{"formula": "thermal ALD of W on W(110) from WOCl4, then NH3, then H2", "case": "doses: 10 Pa for 2 s then 100 Pa for 10 s then 100 Pa for 10 s, with 5 s purges", "xc": "a mean-field microkinetic model on optB88-vdW//rev-vdW-DF2 (worse than guessing on published processes)", "remark": "this model missed its lab check; depends on steps whose barriers are unknown; saturation is unsure, as dense layers rebuild the surface; no growth of W; that may be false, as this functional puts deposition too far uphill", "net W deposition per ALD cycle at 100 °C [atoms/nm²]": 0.00, "net W deposition per ALD cycle at 200 °C [atoms/nm²]": 0.00, "net W deposition per ALD cycle at 300 °C [atoms/nm²]": 0.00}